DFT results

When O at the asymmetric 31° grain boundary (-5 -3 4)/(-3 2 1) in θ-CuAl2 (putative ground state, 5.44 solutes/nm²) is calculated with PBEsol + Landauer transport (remark: the same calculation in r2SCAN missed its lab check on pure metals' clean boundaries; the solute changed the boundary's structure), the specific resistance added to the clean boundary's is 0.434 fΩ m², the specific resistance is 1.37 fΩ m², the mean electron reflection probability (incident from the (-5 -3 4) grain) is 57.9 %, the mean electron reflection probability (incident from the (-3 2 1) grain) is 56.5 % and the Landauer conductance per area is 0.4189 ×10¹⁵ S/m².
We ran HISS on Pt on Ge's site in diamond-cubic Ge (Fd-3m) (net spin 1 μB at charge -1 and 0 μB at charge -2) (remark: the spin is unsure; the carrier changes its orbital on the way; such barriers missed their lab check, and real ones can be far lower) and found that its classical capture barrier from the configuration-coordinate curves (electron capture at charge -1) is 0.02 eV, its Marcus capture barrier (electron capture at charge -1) is 0.01 eV and its Marcus capture barrier (hole capture at charge -2) is 0.84 eV.
We ran RPBE-D3//r2SCAN+rVV10 on GeH₄(ads) on surface-fluorinated monoclinic-phase HfO₂(1̄11) with 18.3 F per 100 Å² (molecular adsorption, coverage 0.76 nm⁻²) (remark: not checked against measurements; the surface is metastable, as it has a lower form) and found that its adsorption energy (negative if bound) is -0.17 eV.
We ran transition-state theory on rev-vdW-DF2//r2SCAN+rVV10 on the reaction N-H* + Hf(OtBu)4 → N-Hf(OtBu)3* + tBuOH (Hf(OtBu)4 = tetrakis(tert-butoxo)hafnium) on AlN(0001) with every outermost Al atom capped, 75% by NH₂ and 25% by NH₃ (A = 1.00 nm², P = 10 Pa) (remark: this method missed its lab check on sticking probabilities; crowded by its periodic images; the polar slab has an unscreened field) and found that its Arrhenius activation energy of the reaction from the adsorbed state (250 °C) is 1.28 eV, its log10 of the rate constant of the reaction from the adsorbed state in s⁻¹ (250 °C) is -4.2, its log10 of the reverse rate constant in s⁻¹ (250 °C) is 13.0 and its log10 of the reaction probability per collision (250 °C) is -14.9.
We ran HSE06 (partly with r2SCAN force constants) + T-matrix and Boltzmann transport on a titanium-on-silicon substitution in 3C-silicon carbide (defect conc. 1E20/cm³, charge 0) (remark: the same calculation in r2SCAN missed its lab check; from a small supercell, whose images affect the defect strongly) and found that its mean phonon-defect scattering rate from the force-constant change alone (2 THz) is 0.13 ns⁻¹, its mean phonon-defect scattering rate from the force-constant change alone (3 THz) is 0.68 ns⁻¹, its mean phonon-defect scattering rate from the force-constant change alone (4 THz) is 2.3 ns⁻¹, its mean phonon-defect scattering rate from the force-constant change alone (6 THz) is 16 ns⁻¹, its mean phonon-defect scattering rate from the force-constant change alone (8 THz) is 79 ns⁻¹ and its mean phonon-defect scattering rate from the force-constant change alone (12 THz) is 25 ns⁻¹.
When a scandium-on-indium substitution in cubic indium oxide (indium site of C2 point symmetry, uncharged defect) is calculated with PBEsol (partly with r2SCAN force constants) + T-matrix and Boltzmann transport (remark: the same calculation in r2SCAN missed its lab check), the threshold defect concentration (lowering the lattice thermal conductivity at 300 K by 10%) is 3.8e+20 cm⁻³.
We ran rev-vdW-DF2 on BCl* → B* + Cl* on Ru(0001) (remark: this method missed its lab check) and found that its activation barrier from the adsorbed reactant is 0.61 eV.
We ran r2SCAN+rVV10//rev-vdW-DF2 on the reaction Ti(N(CH3)2)(Cp)* → Ti(Cp)* + N(CH3)2* on Si-terminated C49-TiSi2(021) (axes a < c < b) (remark: the same calculation in rev-vdW-DF2 missed its lab check; no saddle was found on the path) and found that its energy of the proposed path's top above the adsorbed reactant is 0.10 eV.
We ran HSE06 hybrid DFT on H interstitial in amorphous In-Ga-Zn-O (In:Ga:Zn = 2:2:1) (168-atom cell, configuration 1, Fermi energy at the conduction band edge, ½H₂ reference) (remark: a learned potential made the glass; not checked against measurements; the trap may ionise in a larger cell; includes a lasting rearrangement of the glass) and found that its formation energy at the most stable site (charge -1, as a hydroxyl beside two trapped electrons) is 0.53 eV.
We ran CCSD(T) with measured sublimation enthalpies and rev-vdW-DF2's formation energy of the solid on the reaction 3 RhCl(PF3)2(g) + 11/2 SiH3N(CH3)2(g) → Rh3Si4(s) + 6 PF3(g) + 11/2 CH3NCH2(g) + 3/2 SiCl2(g) + 11 H2(g) and found that its reaction enthalpy at 298 K is 0.55 eV.
We ran r2SCAN meta-GGA on an In atom (bonded to 5 O; to 6 O without the defect; 2.66 Å from the defect) at an O vacancy (charge 0; the missing O was bonded to 3 In and 1 Zn; nearest metals In at 1.7 Å, In at 1.8 Å, In at 2.7 Å, Zn at 2.7 Å and In at 3.6 Å) in In-Ga-Zn oxide (amorphous, 5:1:3 metal atomic ratio) (remark: such values missed their lab check, which had only other elements; a learned potential made the glass; the sign means little, as η is near 1) and found that its quadrupole coupling C_Q of ¹¹⁵In is -179 MHz and its field-gradient asymmetry η is 0.92.
We ran DFT-LDA on the antipolar Pbca polymorph of HfO₂ co-substituted with aluminum (12.5% of metal sites) and titanium (6.25% of metal sites) and compensated by oxygen vacancies (3.12% of oxygen sites) (σ = 0, single SQS configuration, Hf₂₆Al₄Ti₂O₆₂) (remark: not checked against measurements) and found that its shortest edge of the pseudocubic cell is 4.900 Å, its middle edge of the pseudocubic cell is 4.956 Å and its longest edge of the pseudocubic cell is 5.108 Å.
We ran r2SCAN meta-GGA on Zn at the Σ19 (116)[1-10] symmetric tilt grain boundary in bcc Mo (substituting on the most open Mo site, one solute atom per 0.61 nm²) (remark: this method missed its lab check) and found that its segregation energy from a substitutional site in bulk Mo (negative if bound) is -0.38 eV.
When Ag₂LiGe (Fm3̄m) ((111)-oriented single crystal, current direction [101̄], completely diffuse boundary scattering at the surfaces) is calculated with r2SCAN + a Boltzmann size-effect model (remark: not checked against measurements; its bulk resistivity comes from a calculation that missed its lab check; the phonons aren't converged), the thin-film resistivity at 295 K (5 nm thick) is 25.1 μΩ cm, the thin-film resistivity at 295 K (10 nm thick) is 19.0 μΩ cm and the thin-film resistivity at 295 K (20 nm thick) is 16.0 μΩ cm.
We ran binary-encounter-Bethe (BEB) theory on Hartree-Fock orbitals with an ωB97M-V threshold on gaseous ZnH(NEt2) (name: (diethylamido)hydridozinc) (remark: not checked against measurements) and found that its total electron-impact ionization cross section at 50 eV is 15.0 Å², its total electron-impact ionization cross section at 70 eV is 16.1 Å², its total electron-impact ionization cross section at 100 eV is 15.8 Å², its total electron-impact ionization cross section at 200 eV is 12.9 Å², its total electron-impact ionization cross section at 500 eV is 7.88 Å² and its total electron-impact ionization cross section at 1000 eV is 4.90 Å².
When the TeOCl + Cl channel of gas-phase TeOCl₂ dissociation is calculated with B2GP-PLYP-D3(BJ)//ωB97X-D3(BJ) (remark: not checked against measurements), the bond dissociation energy at 0 K is 2.62 eV.
We ran PBE0-D3(BJ)//ωB97X-D3(BJ) on the gas-phase dissociative ionization e⁻ + Si(SiH3)F3 → Si(SiH3)F2 + F⁺ + 2 e⁻ (remark: not checked against measurements) and found that its thermochemical threshold energy at 0 K is 24.00 eV.
When Ru₂Si (Pnma) is calculated with PBEsol + defect scattering theory (remark: not checked against measurements), the residual resistivity per at.% of excess Ru (dilute limit, with Ru on Si's site as the compensating defect) is 42.2 μΩ cm and the residual resistivity per at.% of excess Si (dilute limit, with Si on Ru's site as the compensating defect, at the 4c Ru site whose nearest neighbor is Si at 2.45 Å) is 50.5 μΩ cm.
We ran ωB97X-D3(BJ) on the gas-phase oxidative addition Ru(CH3)Cp(CO) + HCl → RuH(CH3)CpCl(CO) (remark: a species has a lower, rearranged form) and found that its Hirshfeld charge on the Ru in the product is 0.38 e.
When a single gas-phase pair of neutral Mo and Ir atoms (lab energies for Mo on stationary Ir, classical scattering off the repulsive wall of the lowest electronic state found) is calculated with scalar-relativistic r2SCAN (remark: not checked against measurements), the nuclear stopping cross section (at 150 eV) is 321 eV Å², the nuclear stopping cross section (at 450 eV) is 658 eV Å², the nuclear stopping cross section (at 1499 eV) is 1310 eV Å² and the nuclear stopping cross section (at 4498 eV) is 2210 eV Å².
We ran HSE06 ΔSCF on r2SCAN geometries on a hydroxyl's O at interstitial H (charge -1; with two electrons trapped on metals) in amorphous InGaZnO₄ (remark: a learned potential made the glass; without the cell's charged background, about 0.2 eV higher per unit of positive charge; some sites may ionize in a larger cell; some sites aren't minima in HSE06; most sites include a lasting rearrangement of the glass; most sites are probably less stable than at charge +1) and found that its core-level O 1s binding-energy shift (relative to its element's mean in the defect-free film, mean over 63 sites) is 1.08 eV, its core-level O 1s binding-energy shift (relative to its element's mean in the defect-free film, lowest of 63 sites) is -0.04 eV, its core-level O 1s binding-energy shift (relative to its element's mean in the defect-free film, highest of 63 sites) is 2.22 eV, its core-level O 1s binding-energy shift (relative to its element's mean in the defect-free film, mean over the 4 sites where it's bonded to 2 Ga) is 1.46 eV, its core-level O 1s binding-energy shift (relative to its element's mean in the defect-free film, mean over the 3 sites where it's bonded to 2 Ga and 1 Zn) is 1.00 eV and its core-level O 1s binding-energy shift (relative to its element's mean in the defect-free film, mean over the 7 sites where it's bonded to 1 Ga and 1 Zn) is 0.80 eV.
We ran transition-state theory on optB88-vdW//r2SCAN+rVV10 on the reaction Ru(tmm)(CO)3 → Ru(tmm)(CO)2* + CO (Ru(tmm)(CO)3 = tricarbonyl(trimethylenemethane)ruthenium) at a full inhibitor layer of bis(dimethylamino)dimethylsilane (bound by SiMe2(NMe2)2 + H* → SiC4H12N* + C2H7N; 1.9 per nm²) on disordered RuO2 layer on Ru(0001), with 3.8 OH per nm² (a model of ruthenium's native oxide) (1.57 nm² cell, gas at 10 Pa) (remark: not checked against measurements; a spectator ligand has slipped on or left its metal; from a constrained structure, not a true saddle; its electronic state is in doubt; one patch of a glass that a learned potential made; the constraint may raise the top; the true top may be higher; with estimated vibrations) and found that its log10 of the rate constant of the reaction from the adsorbed state in s⁻¹ (250 °C) is -14.0.
We ran r2SCAN+rVV10 on one Cr adatom on unsupported graphene with a tri-vacancy (at its landing site) and found that its Bader charge of Cr is 1.27 e, its Hirshfeld moment of Cr is 2.78 μB, its net spin moment is 2 μB and its shortest Cr-C distance is 1.95 Å.
We ran rev-vdW-DF2 on the reaction O2* → 2 O* on Al-terminated RuAl(100) precovered with 16.7 O per nm² (1.07 nm² surface supercell) (remark: this method missed its lab check on clean surfaces' barriers; the surface itself rearranges; the layer rearranges into a lower form than its reference; the layer has a lower arrangement that the search missed; the barrier may be too high, as the path starts above the reactants' lowest state; counts from the reactant's rearranged layer; the top may be too high, as its layer is in a higher form than the reactant's; no saddle was found on the path) and found that its energy of the proposed path's top above the separately adsorbed products is 8.27 eV.
When Ge on Zr's site in HfZrO4 (P-1) (an ordered alloy) is calculated with r2SCAN meta-GGA, the distance from the Ge atom to its nearest neighbour, O (charge -2) is 1.99 Å and the displacement of the Ge atom from the lattice site (charge -2) is 0.24 Å.
When the Ti(N(CH₃)₂)3(SiH₃) + SiH₃N(CH₃)₂ product channel of the gas-phase Ti(N(CH₃)₂)4 + Si₂H₆ reaction is calculated with ωB97M-V//ωB97X-D3(BJ) (remark: not checked against measurements), the reaction enthalpy at 298 K is 26.0 kJ/mol, the Gibbs energy of reaction at 100 °C and 1 bar is 20.2 kJ/mol, the Gibbs energy of reaction at 200 °C and 1 bar is 18.2 kJ/mol, the Gibbs energy of reaction at 300 °C and 1 bar is 16.1 kJ/mol and the Gibbs energy of reaction at 400 °C and 1 bar is 14.1 kJ/mol.
We ran DD-PBE0 on HSE06 geometries on an interstitial fluorine atom in gallium nitride (charge 0, spin 1/2, about Cs symmetry, nucleus: Ga with 4 N at 1.96 to 1.97 Å, 2.63 Å from the atom with the most spin) (remark: this charge is never the stable one) and found that its quadrupole coupling eQVzz/h of ⁶⁹Ga is 4.17 MHz and its net spin on the atom (in its Voronoi cell) is 0.000 electrons.
We ran transition-state theory on optB88-vdW//r2SCAN+rVV10 on the reaction O-H* + HfI4 → O-HfI3* + HI on methylated amorphous SiO2 (a model of SiOCH), with 2.8 Si-CH3 and 1.4 OH per nm² (1.45 nm² cell, gas at 10 Pa) (remark: r2SCAN+rVV10 missed its lab check on sticking probabilities; one patch of a glass that a learned potential made; the slab may have a lower form) and found that its log10 of the net rate per site in s⁻¹, ignoring competing reactions (150 °C) is 4.0, its log10 of the net rate per site in s⁻¹, ignoring competing reactions (250 °C) is 3.8, its log10 of the net rate per site in s⁻¹, ignoring competing reactions (350 °C) is 3.3 and its log10 of the net rate per site in s⁻¹, ignoring competing reactions (450 °C) is 2.7.
When the gas-phase ion-pair formation e⁻ + MoCl5(SMe2) → MoCl4(SMe2)⁺ + Cl⁻ + e⁻ is calculated with ωB97M-V//ωB97X-D3(BJ) (remark: not checked against measurements), the thermochemical threshold energy at 0 K is 6.35 eV.
When bis(ethylcyclopentadienyl)ruthenium adsorbed on a full inhibitor layer of 3-hexyne (bound by hexyne → C6H9* + ½ H2; 3.4 per nm²) on pristine Co(0001) (1.47 nm² surface unit cell) is calculated with transition-state theory on r2SCAN+rVV10 (remark: not checked against measurements; with estimated vibrations), the Arrhenius activation energy of molecular desorption (250 °C) is 0.63 eV, the log10 of the prefactor of molecular desorption in s⁻¹ (250 °C) is 18.2, the log10 of the rate constant of molecular desorption in s⁻¹ (150 °C) is 10.7 and the log10 of the rate constant of molecular desorption in s⁻¹ (250 °C) is 12.2.
We ran HSE06-D3(BJ)//r2SCAN+rVV10 on the reaction AlMe3 → AlMe2* + Me* (AlMe3 = trimethylaluminium) on non-crystalline Al₂O₃ with 7.2 surface OH groups per square nanometer (1.11 nm² surface unit cell) (remark: not checked against measurements; one patch of a glass that a learned potential made; other bonds change too; the slab has a lower form) and found that its reaction energy (from the separated reactants to the adsorbed products, with the surface annealed) is -1.95 eV.
When the gas-phase dissociative electron attachment e⁻ + Si(vinyl)F3 → Si(vinyl)F2⁻ + F is calculated with ωB97M-V//ωB97X-D3(BJ) (remark: not checked against measurements), the thermochemical threshold energy at 0 K is 5.15 eV.